Calculated properties

vdW-DF3-opt2 predicts that a Nb₅Ni(100) slab (Cmmm, No. 65) (d_slab = 9.1 Å) (remark: doubtful: it includes the strain energy of another functional's geometry) has a specific surface energy of 2.38 J m-2.
EAM (force field) gives a Ti₄AgAl₅(110) slab (P4/mmm, No. 123) (d_slab = 8.0 Å) a specific surface energy of 1.09 J m-2.
r²SCAN predicts that a Pt₂PdTe₆(112̄0) slab (P3̄1m, No. 162) (d_slab = 10.5 Å) (remark: doubtful: the cell, or its vacuum, may be too small for this result) has a specific surface energy of 0.54 J m-2.
PET-OMat-S (machine-learned potential) gives an IrGe(100) slab (Pnma, No. 62) (d_slab = 8.3 Å) a specific surface energy of 1.92 J m-2.
HSEsol predicts that a Sr₂NiGe(112̄0) slab (R3m, No. 160) (d_slab = 6.3 Å) (remark: doubtful: it includes the strain energy of another functional's geometry) has a specific surface energy of 0.73 J m-2.
r²SCAN predicts that a TaNbGe₄(110) slab (C2/m, No. 12) (d_slab = 9.4 Å) has a specific surface energy of 1.69 J m-2.
HSE gives the (10-10) surface of LaPdHg (P-62m) (6.7 Å film) (remark: doubtful: it includes the strain energy of another functional's geometry) a specific surface energy of 1.08 J m-2.
DFT-LDA predicts that a Sn₅BiSe₆(010) slab (C2/m, No. 12) (d_slab = 12.4 Å) (remark: doubtful: it includes the strain energy of another functional's geometry) has a specific surface energy of 0.44 J m-2.
r²SCAN predicts that a MgLa₂Co₂(100) slab (P4/mbm, No. 127) (d_slab = 10.9 Å) has a specific surface energy of 0.62 J m-2.
r2SCAN+SOC predicts that a Ba₃Au₄Cu₂(110) slab (C2/m, No. 12) (d_slab = 8.5 Å) (remark: doubtful: it includes the strain energy of another functional's geometry) has a specific surface energy of 0.73 J m-2.
GGA-PBEsol predicts that a VCr₂Mn₃(101) slab (P4/mmm, No. 123) (d_slab = 8.0 Å) has a specific surface energy of 3.63 J m-2.
GGA-PBEsol gives a Cd₄ZnO₅(112̄0) slab (R3m, No. 160) (d_slab = 3.5 Å) a specific surface energy of 0.56 J m-2.
DFT-LDA gives a MgHf₂Ir₃(101) slab (P4/mmm, No. 123) (d_slab = 6.0 Å) (remark: doubtful: it includes the strain energy of another functional's geometry) a specific surface energy of 2.84 J m-2.
r²SCAN gives the (110) surface of Y5CuIn4 (P4/mmm) (9.9 Å film) a specific surface energy of 0.95 J m-2.
GGA-PBEsol gives a Mg₂La₃In₄(010) slab (C2/m, No. 12) (d_slab = 5.0 Å) a specific surface energy of 0.95 J m-2.
optB88-vdW predicts that the (001) surface of TiPd2 (I4/mmm) (4.3 Å film) (remark: doubtful: it includes the strain energy of another functional's geometry) has a specific surface energy of 1.85 J m-2.
HSEsol gives a Pd₃Sb₂(010) slab (Ibam, No. 72) (d_slab = 10.9 Å) (remark: doubtful: it includes the strain energy of another functional's geometry) a specific surface energy of 0.75 J m-2.
r2SCAN+D3(BJ) predicts that an Al₂Si₂O₇(010) slab (C2/m, No. 12) (d_slab = 8.1 Å) has a specific surface energy of 1.52 J m-2.
MACE-MPA-0 (machine-learned potential) predicts that the (010) surface of Hf2TiCrC4 (C2/m) (6.3 Å film) has a specific surface energy of 2.77 J m-2.
GGA-PBEsol gives a Cu₈P(100) slab (I4/mmm, No. 139) (d_slab = 7.6 Å) a specific surface energy of 1.65 J m-2.
GGA-PBEsol gives a HfSiC₂(010) slab (Pmc2₁, No. 26) (d_slab = 6.2 Å) a specific surface energy of 2.08 J m-2.
PET-OMat-S (machine-learned potential) predicts that a CuIn₂AsTe₂(100) slab (I4̄m2, No. 119) (d_slab = 6.5 Å) has a specific surface energy of 0.40 J m-2.
PET-OMat-S (machine-learned potential) predicts that the (10-10) surface of Na3Sr3Sb2Bi (P-62m) (21.3 Å film) has a specific surface energy of 0.53 J m-2.
TM gives the (100) surface of ScMnPt2 (I4/mmm) (4.1 Å film) (remark: doubtful: it includes the strain energy of another functional's geometry) a specific surface energy of 1.92 J m-2.
HSE gives a PtGeS(100) slab (Pca2₁, No. 29) (d_slab = 11.7 Å) (remark: doubtful: it includes the strain energy of another functional's geometry) a specific surface energy of 1.27 J m-2.
PET-OMAD-S (machine-learned potential) predicts that the (010) surface of Rh3Zn2Al (Cmmm) (18.9 Å film) has a specific surface energy of 2.09 J m-2.
PET-OMAD-S (machine-learned potential) predicts that a Sb₄SeTe₅(100) slab (Imm2, No. 44) (d_slab = 8.7 Å) has a specific surface energy of 0.25 J m-2.
r2SCAN+D3(BJ) gives the (110) surface of Y3AgZn2 (P4/mmm) (7.5 Å film) a specific surface energy of 1.36 J m-2.
GGA-PBEsol predicts that a Pt₃Ag₇(110) slab (Pmm2, No. 25) (d_slab = 9.2 Å) has a specific surface energy of 1.22 J m-2.
HSE gives an AgCu₃(110) slab (Imma, No. 74) (d_slab = 7.9 Å) (remark: doubtful: it includes the strain energy of another functional's geometry) a specific surface energy of 1.27 J m-2.
GGA-PBEsol predicts that a Ta₆Ru₅Rh(100) slab (C2/m, No. 12) (d_slab = 6.2 Å) has a specific surface energy of 3.03 J m-2.
r²SCAN predicts that the (10-10) surface of Fe7GaAl4 (P-3m1) (3.5 Å film) (remark: doubtful: it includes the strain energy of another functional's geometry) has a specific surface energy of 2.20 J m-2.